formula & case & functional & remark & result \\
\hline
amorphous SiO2 with 4.1 OH per nm² & band of the antisymmetric Si-O stretch of O bonded to two Si (one mode per cell) at the reacting site after the step O-H* + SiMe3(OEt) → O-SiMe3* + EtOH, 1.5 nm² cell & PBEsol & not checked against measurements; one small patch, and a learned potential made the glass; the product may have lower forms; rough, from few k-points & sum of the two in-plane components of the infrared intensity per cell 350 km/mol \\
dimerized Si(100) slab (2×1 reconstruction, one terminal H per dimer atom) & band of the bend of SiH bonded to three Si (4 modes per cell) at the reacting site before the step Si-H* + SiMe3Cl → Si-SiMe3* + HCl, 1.2 nm² per periodic cell & PBEsol & not checked against measurements; rough, from few k-points & sum of the two in-plane components of the infrared intensity per cell 1200 km/mol \\
surface-hydroxylated α-Al$_{2}$O$_{3}$(0001) with bridge-bonded OH at an areal density of 15.3 nm⁻² & band of the bend of OH bonded to two Al (3 modes per cell) at the reacting site after the step O-H* + SiCl4 → O-SiCl3* + HCl, 1.4 nm² per periodic cell & PBEsol & not checked against measurements; the product may have lower forms; less sure, as it couples to atoms that were held; rough, from few k-points & sum of the two in-plane components of the infrared intensity per cell 700 km/mol \\
β-Si$_{3}$N$_{4}$(0001) functionalized with NH$_{2}$ at 6.0/nm² and NH at 6.0/nm² & band of the antisymmetric N-H stretch of weakly hydrogen-bonded NH2 bonded to Si (2 modes per cell) at the reacting site before the step N-H* + SiMe2(NMe2)2 → N-SiMe2(NMe2)* + HNMe2, 1.5 nm² per periodic cell & PBEsol & not checked against measurements; rough, from few k-points & sum of the two in-plane components of the infrared intensity per cell 70 km/mol \\
Si0.5Ge0.5(100)-(2×1), with one H on each dimer atom & band of the Mo-Si stretch of Si bonded to two Ge, Mo and Si (mixed with the motion of the slab's own bonds; one mode per cell) at the reacting site after the step Si-H* + MoO2Cl2 → Si-MoO2Cl* + HCl, 1.2 nm² cell & PBEsol & not checked against measurements; one random arrangement of the alloy; the product may have lower forms; less sure, as it couples to atoms that were held & infrared band strength per cell for out-of-plane polarisation 0.6 km/mol \\
hydroxylated MgO(111), with 13.1 bridging OH per nm² & band of the Hf-O stretch of O bonded to Hf and three Mg (mixed with the skeletal bend at Mg bonded to six O; bend of OH bonded to three Mg; one mode per cell) at the reacting site after the step O-H* + HfCl4 → O-HfCl3* + HCl, 0.9 nm² per periodic cell & r2SCAN+rVV10 & not checked against measurements; the product may have lower forms & infrared band strength per cell for out-of-plane polarisation 42 km/mol \\
hydroxylated m-HfO$_{2}$($\bar{1}$11) with 2.3 terminal and 2.3 bridging OH groups per nm² & band of the umbrella of CH3 bonded to N (2 modes per cell) at the reacting site after the step O-H* + SiMe2(NMe2)2 → O-SiMe2(NMe2)* + HNMe2, 1.3 nm² per periodic cell & PBEsol & not checked against measurements; the product may have lower forms; rough, from few k-points & sum of the two in-plane components of the infrared intensity per cell 4.9 km/mol \\
AlN(10$\bar{1}$0) with NH$_{2}$ and H coadsorbed one per site on all first-layer Al and N atoms respectively & band of the N-H stretch of hydrogen-bonded NH2 bonded to Al (one mode per cell) at the reacting site after the step N-H* + SiMe3(NMe2) → N-SiMe3* + HNMe2, 0.9 nm² per periodic cell & r2SCAN+rVV10 & not checked against measurements; the product may have lower forms & infrared band strength per cell for out-of-plane polarisation 1.0 km/mol \\
bare ruthenium (0001) substrate & band of the wag of CH2 bonded to C and S (mixed with the rock of CH3 bonded to C; one mode per cell) at the reacting site after the step EtSH → SEt* + H* (EtSH dissociates at a bond to H), 1.0 nm² per periodic cell & r2SCAN+rVV10 & not checked against measurements; the product may have lower forms & infrared band strength per cell for out-of-plane polarisation 9.7 km/mol \\
Ge(001)-(2×1) surface covered with adsorbed hydrogen & band of the antisymmetric stretch of H bonded to two Ge (one mode per cell) at the reacting site after the step H* + H* → H2(g) (with both atoms from the first of two neighbouring top atoms that aren't dimerised (GeH-H and GeH-H); each site atom also has an outer H), 2.6 nm² per periodic cell & PBEsol & not checked against measurements; the product may have lower forms; rough, from few k-points & sum of the two in-plane components of the infrared intensity per cell 3700 km/mol \\
clean Si0.25Ge0.75(001)-2×1 & band of the Si-Si stretch of SiH2 bonded to two Si (mixed with the Si-Si stretch of SiH3 bonded to Si; motion of the slab's own bonds; one mode per cell) at the reacting site after the step Si2H6(g) → Si2H5* + H* (at the two atoms of one dimer (bare Si and bare Si)), 2.5 nm² per periodic cell & PBEsol & not checked against measurements; the product may have lower forms & infrared band strength per cell for out-of-plane polarisation 1.8 km/mol \\